First-principles data

r2SCAN+U predicts that Y2VMoO6 (space group R3) has a volume of 12.4 Å³ per atom.
r²SCAN gives Nb6MnPd (space group Pm-3) a bulk modulus of 176 GPa.
r²SCAN gives InGaN2 (space group Pna21) a formation energy of -0.36 eV per atom.
r²SCAN gives Na3RuO4 (space group P2/c) a volume of 11.6 Å³ per atom.
r²SCAN gives Fe2BiO (space group I41/amd) a shear modulus of 26 GPa and a Young's modulus of 71 GPa.
r2SCAN+U predicts that Y2Cu2O5 (space group Pmmn) has a largest atomic moment of 0.61 μB, a magnetisation of 0.00 T and a lead of parallel spins over the best other order of -62 meV per magnetic atom.
r2SCAN+rVV10 predicts that Nd2Pd3Sb4 (space group P4/nmm) has a formation energy of -0.91 eV per atom.
r2SCAN+rVV10 gives Si2Se3 (space group Cmcm) a calculated band gap of 1.66 eV.